Within RPBE on rescaled r2SCAN geometries, carbon in an interstitial position (C_i) in titanium monosilicide [Pnma] (CH4 and H2 partial pressures of 1 bar each, compound formation neglected) (remark: not checked against measurements) is found to have a log10 of the solubility in C atoms per host atom (100 °C) of -30.5, a log10 of the solubility in C atoms per host atom (400 °C) of -14.6 and a log10 of the solubility in C atoms per host atom (800 °C) of -7.0. Within PBEsol on rescaled r2SCAN geometries, vacancy-trapped carbon in titanium [P6_3/mmc] (exposed to CH4 and H2 at 1 bar each, equilibrium vacancy population, compound formation suppressed) (remark: not checked against measurements; a site further from the vacancy may bind it more; beyond the dilute limit, so only a formal value) is found to have a log10 of the solubility in C atoms per host atom (800 °C) of -0.7. Within RPBE, carbon in an interstitial position (C_i) in nickel [Fm-3m] (ferromagnetic host, exposed to CH4 and H2 at 1 bar each, provided no compound precipitates) (remark: this method missed its lab check on heats of solution) is found to have a log10 of the solubility in C atoms per host atom (100 °C) of -17.7, a log10 of the solubility in C atoms per host atom (400 °C) of -7.5 and a log10 of the solubility in C atoms per host atom (800 °C) of -2.6. Within r²SCAN, vacancy-trapped carbon in tungsten [Im-3m] (exposed to CH4 and H2 at 1 bar each, equilibrium vacancy population, compound formation suppressed) (remark: not checked against measurements) is found to have a log10 of the solubility in C atoms per host atom (100 °C) of -54.0, a log10 of the solubility in C atoms per host atom (400 °C) of -27.3 and a log10 of the solubility in C atoms per host atom (800 °C) of -14.6. Carbon in an interstitial position (C_i) in titanium aluminide [P4/mmm] (CH4 and H2 partial pressures of 1 bar each, compound formation neglected) was studied in RPBE on rescaled r2SCAN geometries (remark: not checked against measurements; run without spin, though r2SCAN would give the crystal moments; beyond the dilute limit, so only a formal value), where its log10 of the solubility in C atoms per host atom (100 °C) equals -0.6, its log10 of the solubility in C atoms per host atom (400 °C) equals 1.8 and its log10 of the solubility in C atoms per host atom (800 °C) equals 3.2.